First-principles data

r²SCAN run on ZnHgMg2TeSe3 (space group Pmm2) finished: average distance between Se and its 4 nearest neighbours = 2.597 Å
PBEsol run on SrCaO2 (space group P-4m2) finished: static dielectric constant ε_0 = 7.2
r²SCAN run on Mg2CoZn2Hg (space group C2/m) (remark: without LO-TO splitting) finished: highest-frequency Γ mode without LO–TO splitting = 285 cm-1
r²SCAN+SOC run on VCu3Se3Te (space group R3m) (remark: doubtful: it includes the strain energy of another functional's geometry) finished: ΔE_f = -0.50 eV atom⁻¹
HSE06+D3 run on SeO2 (space group Pmc21), under uniaxial strain of +3% in the [010] direction finished: calculated band gap = 5.23 eV
DD-r²SCANH run on K2ZnCdSTe2 (space group Cm) finished: calculated band gap = 3.09 eV
PBEsol run on Al2MoTa3C2 (space group P3m1) finished: volume per atom = 13.9 Å3/atom
SevenNet-0 (machine-learned potential) run on Rh2Co3Ta3 (space group Amm2) finished: largest normal-mode wavenumber at the simulation cell's Brillouin-zone center = 184.2 cm-1, energy relative to the composition-weighted average of Ta3Rh5 and Ta3Co5 in their Cmmm forms = 31.99 meV per atom
HSE06 run on Ni4In5Sn3 (space group P-43m) finished: largest normal-mode wavenumber at the simulation cell's Brillouin-zone center = 197.7 cm-1
PET-OMAD-S (machine-learned potential) run on CdHgSe2 (space group P-4m2), at 8 GPa finished: softest optical mode frequency at q = 0 (negative if unstable) = -31.57 cm-1
vdW-DF run on OsMn5 (space group Cmmm) (remark: doubtful: it includes the strain energy of another functional's geometry) finished: ΔE_f = 0.11 eV atom⁻¹
r²SCAN run on Zn6Pd3Nb2Zr (space group Imm2) finished: mass per unit volume = 8.880 g/cm3, nearest-neighbor distance averaged over all atoms = 2.686 Å, lattice parameter a = 4.439 Å, unit-cell parameter b = 13.31 Å, cell length c = 6.257 Å, ⟨d⟩ from the Nb site to its 8 NNs = 2.688 Å
HSE06 run on HfAsP (space group P4/nmm) finished: bulk elastic modulus = 133 GPa
LDA run on MoRuNb2 (space group C2/m) finished: mean density of states in a window of roughly ±0.2 eV centred on E_F = 0.724 states/eV per atom, average Fermi velocity = 5.453 10⁵ m/s
LDA run on ZnCd3S3Te (space group Pm) finished: orientationally averaged effective hole mass (harmonic average) = 0.232 m_0, Hill shear modulus = 19.67 GPa, Young's modulus (Voigt–Reuss–Hill average) = 53.38 GPa, isotropic Poisson ratio (VRH) = 0.357, longitudinal sound velocity v_l (polycrystalline) = 4.121 km/s
PBEsol run on Li3K2I5 (space group C2/m) finished: volume per atom = 33.3 Å3/atom